VTaHf3Si3N (P-31m, #162), (0001) surface plane / DFT (r2SCAN) / γ_surf: 2.4 J/m²
NiZnP2S6 (Cc, #9), (010) surface plane / r²SCAN+rVV10 / γ_surf: 0.6 J/m²
KCuIn2S4 (R3m), (10-14) surface / r²SCAN+rVV10 / γ_surf: 0.4 J/m²
IrCd4 (Im-3m), (310) surface / DFT (r2SCAN) / γ_surf: 1.0 J/m²
ordered BiCd0.5Zn0.5O2Br0.5Cl0.5 (Pm, #6), (110) surface plane / r²SCAN+rVV10 / γ_surf: 0.6 J/m²
lanthanum copper selenide (LaCu3Se3) (Pnma, #62), (001) surface plane / r²SCAN+rVV10 / γ_surf: 0.8 J/m²
Cu3LaSeS2 (Pnma, #62), (110) surface plane / r²SCAN+rVV10 / γ_surf: 0.7 J/m²
Sc6K2Se6S3 (P-31m, #162), (0001) surface plane / DFT (r2SCAN) / γ_surf: 0.3 J/m²
intermetallic Gd3Ir (Pnma, #62), (010) surface plane / r²SCAN+rVV10 / γ_surf: 1.1 J/m²
calcium lutetium oxide (CaLu2O4) (Cmcm, #63), (001) surface plane / DFT (r2SCAN) / γ_surf: 1.2 J/m²
Be6BCl3F12 (R-3m, #166), (10-14) surface plane / DFT (r2SCAN) / γ_surf: 0.3 J/m²
V2Ga5 (P4/mbm), (100) surface / r²SCAN+rVV10 / γ_surf: 1.7 J/m²
WSi2N4 (P-6m2, #187), (0001) surface plane / DFT (r2SCAN) / γ_surf: 0.0 J/m²
GeMoO4 (P2_12_12, #18), (010) surface plane / r²SCAN+U / γ_surf: 1.3 J/m²
La7Rh6 (P63/m), (12-31) surface / DFT (r2SCAN) / γ_surf: 1.0 J/m²
Tl2Ag5In5(SO4)12 (P2/m), (001) surface / DFT (r2SCAN) (remark: may be polar) / γ_surf: 0.7 J/m²
Ga2ZnSiAs4 (I-42m, #121), (102) surface plane / r²SCAN+rVV10 / γ_surf: 0.9 J/m²
Sr5La3Ru4Ta4O24 (P1), (-111) surface / DFT (r2SCAN) / γ_surf: 1.3 J/m²
intermetallic Mn2Fe3 (C2/c, #15), (112) surface plane / DFT (r2SCAN) / γ_surf: 1.9 J/m²
barium europium oxide (BaEuO2) (R-3m, #166), (10-17) surface plane / DFT (r2SCAN) / γ_surf: 0.6 J/m²
scandium nickel silicide (ScNi4Si) (Cmmm, #65), (010) surface plane, non-spin-polarized / DFT (PBEsol) / γ_surf: 2.2 J/m²
HgCuTeBr (Pmma, #51), (010) surface plane / DFT (r2SCAN) / γ_surf: 0.2 J/m²
K2NH2 (C2, #5), (11-2) surface plane / r²SCAN+rVV10 (remark: perhaps lowered by a distortion) / γ_surf: 0.1 J/m²
TiNb3S6 (Pmma), (100) surface / r²SCAN+rVV10 / γ_surf: 1.1 J/m²
cesium copper sulfide (CsCuS4) (P2_12_12_1, #19), (120) surface plane / DFT (r2SCAN) (remark: perhaps lowered by a distortion) / γ_surf: 0.3 J/m²
intermetallic Co5Ni2Pt5 (P4/mmm, #123), (111) surface plane / DFT (r2SCAN) / γ_surf: 2.2 J/m²
CaMg5MnO8 (Immm), (100) surface / DFT (r2SCAN) / γ_surf: 2.3 J/m²
intermetallic Nb3Pt3Au2 (P4_2/n, #86), (102) surface plane / DFT (r2SCAN) / γ_surf: 1.7 J/m²
Nb6O (C2/m), (20-1) surface / DFT (r2SCAN) / γ_surf: 2.3 J/m²
HfTi2AlC2 (P63/mmc), (20-21) surface / DFT (r2SCAN) / γ_surf: 2.2 J/m²
magnesium hafnium nitride (Mg6Hf9N16) (P-42m, #111), (110) surface plane / DFT (r2SCAN) / γ_surf: 1.4 J/m²
Ti6O2N (P-31m, #162), (10-11) surface plane / DFT (r2SCAN) / γ_surf: 2.2 J/m²